{"compound": "triclinic C8H16Ba2O14", "space_group": "No. 2", "method": "HSE06", "calculated Eg [eV]": 6.3}
{"compound": "monoclinic ScPaBr6", "space_group": "No. 12", "method": "HSE06", "calculated Eg [eV]": 1.1}